Formula & Case & Theory & Remark & Result \\
\hline
oxygen vacancy with incorporated hydrogen near the interface between amorphous La2O3 and the amorphous SiO2 beneath it & 1.8 Å into the a-La2O3 from interface 1 & DFT-r2SCAN & one site in one model; a lower electronic state wasn't relaxed; not checked against measurements & E_bind of H (isolated-atom reference, positive = stable against loss of the atom), same charge 0 with and without the atom 3.70 eV; energy gain on capture of a free H atom (positive if bound), Fermi level at the a-La2O3 conduction band minimum 3.85 eV \\
N vacancy with added H near the interface of SiO2 on the polar faces of GaN & distance from interface 1 1.3 Å, within GaN, (0001) Ga-face in contact with SiO2 & DFT-HSE06 & one site in one model; the defect moves or rebonds away from this site; includes a wider rearrangement of the stack; an unsure charge correction; the passivant doesn't stay bonded at the defect; its depth differs with its charge; not checked against measurements & energy released on binding a free H atom when E_F lies at the top of the GaN valence band 3.18 eV \\
an O vacancy with added H near the interface of amorphous SiO2 on amorphous InGaZnO4 (model 2) & 6.6 Å into the amorphous InGaZnO4 from interface 1 & DFT-r2SCAN & one site in one model; the defect moves or rebonds away from this site; a lower structure may be missing; the passivant doesn't stay bonded at the defect; an unsure charge correction; its depth differs with its charge; not checked against measurements & energy required to remove the H atom to a free atom, with the Fermi level at the VBM of amorphous InGaZnO4 4.33 eV; H binding energy with E_F at midgap of a-InGaZnO4 (free-atom reference, positive = bound) 3.57 eV; energy gain on capture of a free H atom (positive if bound), Fermi level at the a-InGaZnO4 conduction band minimum 2.82 eV \\
N_Si–H complex near the Si(001)/Si3N4 interface & 9.0 angstroms inside the silicon from interface 2 & DFT-r2SCAN & one site in one model; not checked against measurements & E_bind of H (isolated-atom reference, positive = stable against loss of the atom), same charge +1 with and without the atom 2.60 eV \\
a Si vacancy with added H near the interface of nitrided SiO2 on 4H-SiC(11-20) & 2.2 Å into the 4H-SiC from interface 1 & DFT-HSE06 & one site in one model; the defect moves or rebonds away from this site; includes a wider rearrangement of the stack; the passivant doesn't stay bonded at the defect; its depth differs with its charge; not checked against measurements & E_bind of H (isolated-atom reference, positive = stable against loss of the atom), same charge +1 with and without the atom 2.26 eV \\
In on Si's site with added H near the interface of pseudomorphic Si0.75Ge0.25 on Si(001) & 3.4 angstroms inside the silicon from interface 1 & HISS & one site in one model; the passivant doesn't stay bonded at the defect; not checked against measurements & E_bind of H (isolated-atom reference, positive = stable against loss of the atom), same charge -1 with and without the atom 0.19 eV \\
Ga vacancy with added H near the interface of amorphous SiO2 on β-Ga2O3(-201) & β-Ga2O3, d = 2.5 Å from interface 1 & DFT-HSE06 & one site in one model; includes a wider rearrangement of the stack; not checked against measurements & E_bind of H (isolated-atom reference, positive = stable against loss of the atom), same charge +1 with and without the atom 2.98 eV; E_bind of H (isolated-atom reference, positive = stable against loss of the atom), same charge 0 with and without the atom 4.55 eV; binding energy (positive if bound) relative to a free H atom (Fermi level at the VBM of β-Ga2O3) 4.39 eV; binding energy (positive if bound) relative to a free H atom (Fermi level at mid-gap of β-Ga2O3) 3.65 eV \\
O dangling bond (backed by one Si) with added H near the interface of SiO2 on Si(111) & 4.2 Å into the a-SiO2 from interface 1 & DFT-HSE06 & one site in one model; the defect moves or rebonds away from this site; its rebonding leaves an atom further out short of a bond; a lower structure may be missing; this method missed its lab check & E_bind of H (isolated-atom reference, positive = stable against loss of the atom), same charge 0 with and without the atom 2.73 eV; energy required to remove H as a free atom with E_F at the center of the Si bandgap 2.73 eV; H detachment energy to a free atom (electron chemical potential at the Si conduction band bottom, positive if bound) 2.73 eV \\
C_O + H near the interface of amorphous Al2O3 on amorphous InGaZn4O7 & 0.3 Å into the a-Al2O3 from interface 1 & DFT-HSE06 & one site in one model; not checked against measurements & E_bind of H (isolated-atom reference, positive = stable against loss of the atom), same charge +1 with and without the atom 3.35 eV; E_bind of H (isolated-atom reference, positive = stable against loss of the atom), same charge 0 with and without the atom 2.45 eV; E_bind of H (isolated-atom reference, positive = stable against loss of the atom), same charge -1 with and without the atom 3.78 eV \\
C_O + H near the interface of amorphous HfO2 on amorphous InGaZnO4 & 6.7 Å into the a-InGaZnO4 from interface 1 & HISS & one site in one model; includes a wider rearrangement of the stack; the passivant doesn't stay bonded at the defect; an unsure charge correction; its depth differs with its charge; not checked against measurements & E_bind of H (isolated-atom reference, positive = stable against loss of the atom), same charge +4 with and without the atom 2.17 eV \\
oxygen vacancy with incorporated hydrogen near the interface between amorphous HfO2 and the amorphous Al2O3 beneath it & 1.9 Å into the a-HfO2 from interface 1 & HISS & one site in one model; not checked against measurements & E_bind of H (isolated-atom reference, positive = stable against loss of the atom), same charge +1 with and without the atom 3.84 eV; E_bind of H (isolated-atom reference, positive = stable against loss of the atom), same charge 0 with and without the atom 3.31 eV; E_bind of H (isolated-atom reference, positive = stable against loss of the atom), same charge -1 with and without the atom 3.65 eV; energy gain on capture of a free H atom (positive if bound), Fermi level at the a-HfO2 conduction band minimum 2.36 eV \\
H-decorated V_N near the interface between Al2O3 and GaN(0001) & distance from interface 1 1.5 Å, within GaN, (0001) Ga-face in contact with Al2O3 & DFT-HSE06 & one site in one model; includes a wider rearrangement of the stack; its depth differs with its charge; not checked against measurements & E_bind of H (isolated-atom reference, positive = stable against loss of the atom), same charge 0 with and without the atom 2.53 eV; E_bind of H (isolated-atom reference, positive = stable against loss of the atom), same charge -1 with and without the atom 1.76 eV; E_bind of H (isolated-atom reference, positive = stable against loss of the atom), same charge -2 with and without the atom 2.45 eV \\